Simulation summary

crystal & system & functional & remark & result \\
\hline
one Ge-for-Si substitution 4.4 Å deep in tetragonal WSi2(112) with Si termination & - & rev-vdW-DF2 & - & Ge height above the topmost atoms of the clean surface -4.38 Å; deviation of the germanium atom from the regular lattice position 0.03 Å; closest germanium–tungsten contact distance 2.62 Å; closest germanium–silicon contact distance 2.65 Å; Bader charge of the germanium atom -0.15 e; largest atomic displacement in the host lattice 0.16 Å \\
Ge in place of one Mo atom 1.4 Å below the Mo(100) surface & - & rev-vdW-DF2 & run without spin, though it may be magnetic & Ge height above the topmost atoms of the clean surface -1.45 Å; deviation of the germanium atom from the regular lattice position 0.22 Å; closest germanium–molybdenum contact distance 2.52 Å; Bader charge of the germanium atom -0.42 e; largest atomic displacement in the host lattice 0.40 Å \\
Ge in place of one Si atom in the top plane of the Si-terminated MnP-type RhSi(011) surface & axes b < a < c & rev-vdW-DF2 & - & Ge height above the topmost atoms of the clean surface 0.22 Å; deviation of the germanium atom from the regular lattice position 0.23 Å; closest germanium–rhodium contact distance 2.47 Å; closest germanium–silicon contact distance 2.62 Å; Bader charge of the germanium atom 0.34 e; largest atomic displacement in the host lattice 0.05 Å \\